Calculated properties

r2SCAN run on Ga6N2Sb3As (P1) finished: mean density of states in a window of roughly ±0.4 eV centred on E_F = 0.097 states/eV per atom, ω_max(Γ) of the simulation cell = 592.2 1/cm, mixing enthalpy with respect to Imm2 Ga3NAs2 and Imm2 Ga3NSb2 = 16.76 meV atom⁻¹
PBEsol run on Ru3As7P5 (P1), +1% uniaxial strain along [010] finished: theoretical min. direct gap = 0.974 eV
PBEsol run on tetragonal CaSnS2 (#123) finished: bulk elastic modulus = 62 GPa
DSH run on hexagonal KLiSe (#187) finished: theoretical electronic band gap = 4.06 eV
r2SCAN run on monoclinic AlGaSb2O8 (#3) finished: ρ = 6.303 g/cm³, mean nearest-neighbour (NN) spacing = 1.932 angstrom, cell parameter a = 4.502 angstrom, lattice parameter b = 5.505 angstrom, lattice constant c = 4.978 angstrom, ∠(a, c) of the conventional cell = 90.23 °
r2SCAN run on hexagonal CrPb2 (#180) (remark: not the ground state) finished: ρ = 9.949 g/cm³, mean nearest-neighbour (NN) spacing = 3.216 angstrom, cell parameter a = 5.638 angstrom, lattice constant c = 8.485 angstrom, average Pb-site bond length (10 nearest neighbors) = 3.260 angstrom
r2SCAN run on monoclinic VWGe2Si2 (#12) finished: ΔE_f = -0.14 eV per atom
LDA run on tetragonal ZrNbCN (#123) finished: theoretical electronic band gap = 0.00 eV